The recoil ejection of SiHO from the surface of Si0.5Ge0.5(100)-(2×1):H, one H per dimer atom, with an added O areal density of 0.8 nm⁻² (kick along the outward normal to the group SiHO as a whole with ligands that it shared with its neighbours, which has 1 Si-Si, 1 Si-Ge and 1 O-Si bonds to the surface and whose Si lies 1.38 Å below the highest atom, 1.22 nm² cell at 0 K) was studied in PBEsol on r2SCAN geometries (remark: not checked against measurements), where its energy required to fully detach neutral SiHO without re-optimisation of either fragment equals 7.24 eV.
Within RPBE on r2SCAN geometries, one impact of a neutral 25 eV Xe atom on adsorbate-free TiN(100) (incident along the normal, on a line that passes 1.08 Å from N at the top and 1.12 Å from Ti 0.2 Å below the top, slab at 0 K, at the moment of the greatest force on the projectile) (remark: not checked against measurements; one trajectory, not a mean) is found to have an E_pot relative to the resting slab plus the isolated projectile of 11.76 eV.
Interstitial gold (Au_{i}) diffusion in zircon (ZrSiO4) (path: the lowest for long-range travel along one line, charge +1) was studied in HSE06 (remark: not checked against measurements), where its lowest principal component of the activation elastic dipole tensor, transition state minus the orientation average of the ground state (positive if the crystal expands) equals -2.2 eV, its middle eigenvalue of ΔP = P_saddle − ⟨P_ground state⟩, with ⟨ ⟩ the average over orientations (positive for lattice expansion) equals -1.2 eV and its highest principal value of the activation elastic dipole tensor (saddle point minus orientation-averaged ground state, positive for expansion) equals 2.4 eV.
Within BEEF-vdW on rev-vdW-DF2 geometries, an ordered monolayer of the thiol C11H22S (R-SH → RS* + H*, R = undec-10-enyl, H* on a surface anion) on bare wurtzite ZnO(10-10) (remark: this kind of calculation missed its lab check) is found to have an energetically most favorable coverage on a per-molecule basis (out of 2.98, 3.98 and 4.47) of 2.98 molecules/nm².
Within harmonic transition-state theory on r2SCAN+rVV10//rev-vdW-DF2, the reaction Ru(acac)2(CO)2* → Ru(CH3C(O)CC(CH3)O)(acac)(CO)2* + H* on Al-terminated RuAl(100) precovered with 11.2 H per nm² (1.61 nm² cell, acac: acetylacetonate) (remark: the same calculation in rev-vdW-DF2 missed its lab check on clean surfaces' barriers; the barrier may be far too high, as the path may not begin at the reactant's lowest pose; any barrier to entering the layer is left out; may be too fast, as any rise to the separated fragments isn't counted) is found to have a common logarithm of the reaction probability per surface collision from the gas phase at 300 °C, layer blocking not included of 0.0.
An F atom (bonded to Ga of the surface) of reacted ClF3 (split into Cl (on As and In), F (on Ga), F (on In) and F (on Ga and In)) on pristine In0.5Ga0.5As (110) facet (coverage 0.69 per nm²) was studied in r2SCAN ΔSCF on r2SCAN+rVV10 geometries (remark: not checked against measurements; the alloy is an ordered stand-in; other products may be lower), where its core-level F 1s binding-energy shift relative to F bonded to Cl in gaseous ClF3, a mean over 3 such atoms equals -4.74 eV, its F 1s initial-state CLS relative to the F bonded to Cl in the free ClF3 molecule, mean of 3 such atoms equals -3.01 eV and its CLS_FS of F 1s with respect to F bonded to Cl in gaseous ClF3, a mean over 3 such atoms equals -1.73 eV.
Within PBEsol on HSE06 geometries, a defect pair of a monovacancy and a substitutional germanium impurity (V_{C}–Ge_{C}) in C [Fd-3m, no. 227] (charge +1, spin 1/2, about C2h symmetry, nucleus: Ge with 6 C at 2.02 to 2.04 Å, part of the defect, 2.02 Å from the atom with the most spin) (remark: the isotropic part lacks core polarization) is found to have an isotropic hyperfine coupling A_iso of the ⁷³Ge nucleus of 26.8 MHz and a ⁷³Ge anisotropic hf coupling A_aniso (A∥ = A_iso + 2A_aniso) of -0.76 MHz.
Within PBEsol on HSE06 geometries, a defect pair of interstitial fluorine and a niobium-for-hafnium substitution (F_{i}–Nb_{Hf}) in monoclinic HfO2 (charge +1, spin 1/2, about C1 symmetry, nucleus: Hf with 7 O at 2.04 to 2.24 Å, 4.23 Å from the atom with the most spin) (remark: the isotropic part lacks core polarization) is found to have a Hf-177 isotropic HFCC of 9.92 MHz and a dipolar ¹⁷⁷Hf hyperfine coupling constant T (A∥ = a_iso + 2T) of 2.98 MHz.
An indium-for-aluminum substitution (In_{Al}) in Mo3Al [Pm-3n, no. 223] was studied in PBEsol on r2SCAN geometries (remark: not checked against measurements), where its heat of solution of indium (references: bulk In and bulk Al) equals 1.60 eV.
Within r2SCAN molecular dynamics, the recoil ejection of SiBr from the surface of initially bare Si(100), with buckled dimers (p(2×2)), then modified (added HBr: 3.4 per nm²) (kick along the outward normal to the group SiBr as a whole, which has 3 Si-Si bonds to the surface and whose Si lies 2.07 Å below the highest atom, 1.18 nm² cell at 0 K, one trajectory after a recoil of 19.03 eV) is found to have an increase in potential energy at t = 72.39 fs of 8.41 eV, an increase in potential energy at t = 84.35 fs of 9.27 eV, an increase in potential energy at t = 96.89 fs of 9.86 eV, an increase in potential energy at t = 109.94 fs of 10.25 eV and an increase in potential energy at t = 123.14 fs of 10.32 eV.
Within rev-vdW-DF2, CH3C(CH2)OH adsorbed on W(110) (remark: this method missed its lab check on binding energies) is found to have a harmonic Gibbs free energy of adsorption at 10 Pa and 200 °C of -0.71 eV, a harmonic Gibbs free energy of adsorption at 10 Pa and 300 °C of -0.42 eV and a harmonic Gibbs free energy of adsorption at 10 Pa and 400 °C of -0.13 eV.
Within r2SCAN, an O atom (bonded to 3 Ga; 2.60 Å from the defect) at interstitial H (charge -1; as a hydroxyl; nearest metals In at 2.4 Å, Ga at 2.4 Å, Ga at 2.5 Å, Ga at 2.8 Å and Ga at 3.1 Å) in amorphous indium gallium oxide with an atomic In:Ga ratio of 1:1 (remark: such values missed their lab check; a learned potential made the glass; it may ionize in a larger cell; metals trap two of the electrons, and in HSE06 such forms are almost never as stable as charge +1) is found to have a ¹⁷O QCC (C_Q) of 6.05 MHz and an asymmetry parameter η of the electric field gradient tensor of 0.75.
Within r2SCAN on HSE06 geometries, a defect pair of a tellurium-for-arsenic substitution and an oxygen-for-arsenic substitution (Te_{As}–O_{As}) in zinc-blende GaAs [F-43m, no. 216] (charge +1, spin 1/2, about C1 symmetry, nucleus: Ga with 4 As at 2.45 Å, 4.05 Å from the atom with the most spin, the lower in isotropic coupling's size of 2 such) (remark: this charge is never the stable one; the isotropic part lacks core polarization; in a test radical the isotropic part was over 25% off the all-electron value) is found to have an isotropic hyperfine parameter a(⁶⁹Ga) of 121 MHz and a dipolar hyperfine coupling T(⁶⁹Ga) (A∥ = A_iso + 2T) of 5.78 MHz.
Within HSE06, Pt on Hf's site in 1T-HfS2 [P-3m1] (remark: a charge may not be stable) is found to have a most positive thermodynamically stable charge state of 0.00 e and a minimum stable charge q_min of -1 e.
HF2⁻-driven scission of the Si–P bond of SiF3–PH2, a cluster model of P-doped silicon, in aqueous solution (3 further explicit waters, etchant at 1 mol/L, associative path) was studied in ωB97M-V/C-PCM//B3LYP-D4 (remark: this method missed its lab check; rough, as its top isn't a saddle), where its ΔG‡(25 °C, largest rise from reactants or any earlier minimum) equals 39.1 kJ mol⁻¹ and its log10 of the pseudo-first-order Eyring rate constant per bond in s⁻¹ at 25 °C and 1 mol/L etchant equals 5.9.
Within PBE0-D3(BJ)/SMD//B3LYP-D4 with 12 explicit outer waters, the aqueous equilibrium [SiO(OH)3]⁻ + C9H7NO ⇌ [Si(C9H6NO)(OH)4]⁻ (ligand, in any protonation state: 8-hydroxyquinolinate) (remark: not checked against measurements, and ωB97M-V/SMD's mean absolute error on binding constants is 2.5 log units) is found to have a log10 equilibrium constant (25 °C) of -3.6.
Within ωB97M-V/SMD//B3LYP-D4, the first intermediate in the aqueous cleavage of the Si-N bond of SiH(OH)2-NHSiH3 (a cluster model of silicon nitride) by F⁻ with NH4⁺ (3 further explicit waters, etchant at 1 mol/L, its parts already together, associative path; at this point: adduct) is found to have a Wiberg bond index of the Si–N bond to the leaving group of 0.75, an intrinsic atomic orbital partial charge on the central silicon atom of 1.61 e, a partial charge on the leaving nitrogen from intrinsic atomic orbital analysis of -1.19 e and a Wiberg bond index of the newly formed Si–F bond of 0.42.
AlH3(N(CH3)3) adsorbed on Al-terminated Al3Ta(110) precovered with 17.9 Ta per nm² (1.4 nm² cell) was studied in r2SCAN+rVV10//rev-vdW-DF2 (remark: the same calculation in rev-vdW-DF2 missed its lab check on clean surfaces; a bond is so stretched that an adsorbate may be little more than its pieces; an adsorbed state may be short-lived; it may split as it lands), where its ΔE_ads (negative for stable adsorption) equals -4.70 eV and its shift in adsorption energy vs. the clean surface (positive if weaker) equals -2.87 eV.
Within ωB97X-D3(BJ), the gas-phase ligand exchange TiH3F + BH3 → TiH4 + BH2F is found to have a Ti–F interatomic distance for the bond that reacts in the first reactant of 1.74 Å, a Mayer's bond order for the reacting titanium-fluorine bond in the first-listed reactant of 1.00, a Ti partial charge in the first reactant (Hirshfeld scheme) of 0.62 e, a length of the reacting B–H bond in the second reactant of 1.20 Å, a B–H Mayer bond order in the second reactant (reacting bond) of 0.98 and a B Hirshfeld charge (reactant 2) of 0.18 e.
Within HSE06, a defect pair of a phosphorus-for-silicon substitution and an aluminum-for-silicon substitution (P_{Si}–Al_{Si}) in zircon-type HfSiO4 (charge -1, spin 1/2, about C1 symmetry, nucleus: O with 1 P at 1.69 Å and 2 Hf at 2.11 to 2.17 Å, 1.69 Å from the atom with the most spin) (remark: this charge is never the stable one) is found to have a principal component of A(¹⁷O) with the smallest absolute value of -123 MHz, an intermediate-magnitude principal value of the ¹⁷O hyperfine tensor of -125 MHz, a ¹⁷O principal hyperfine coupling constant (largest in magnitude) of -206 MHz and a core-polarisation term of the isotropic ¹⁷O HFCC of 20.4 MHz.
the transition state of the gas-phase abstraction Rh(MeCp)(chd) + O → Rh(cyclo[CH2CHCHCHCHCH])(MeCp) + OH (triplet path; chd: 1,3-cyclohexadiene) was studied in ωB97X-D3(BJ), where its imag. freq. (abs. value) equals 1789 cm^-1, its Rh–O distance for the extra bond between the two reactants equals 1.87 Å, its Mayer bond index of the additional Rh–O bond joining the two reactants equals 0.97, its Hirshfeld charge of the first reactant fragment equals 0.35 e and its fragment spin population of reactant 1 equals 1.32.
Within HSE06, a gold-for-bismuth substitution (Au_{Bi}) in rhombohedral Bi2Se3 [R-3m, no. 166] (with the pure elements as reservoirs) (remark: not checked against measurements) is found to have a defect formation energy E^f for a mid-gap Fermi level of 1.57 eV, an equilibrium charge state for a mid-gap Fermi level of -2 e, a formation energy (charge +2, Fermi level at VBM) of 1.21 eV and a formation energy (charge -2, Fermi level at VBM) of 2.41 eV.
dissociative loss of F from Al(N(CH3)2)2F* to Al(N(CH3)2)2* + F* on Al-terminated ZrAl3(110) of D0₂₃ type was studied in optB88-vdW//rev-vdW-DF2 (remark: this method puts whole depositions too far uphill), where its ΔrE for separately adsorbed species equals 0.38 eV.
an additional O atom in a-W50Si20N30 (in one cell, at the highest saddle of the easiest endless path, with nearby atoms Si 1.67, W 2.08, W 2.09, W 2.58 Å away, without zero-point energy) was studied in RPBE on rescaled r2SCAN geometries (remark: not checked against measurements; for H in metallic glasses such barriers are mostly above the measured ones; a learned potential made the glass), where its activation energy Qp for permeation from gaseous triplet O2 on a per-atom basis equals -0.12 eV and its diffusion energy barrier equals 2.55 eV.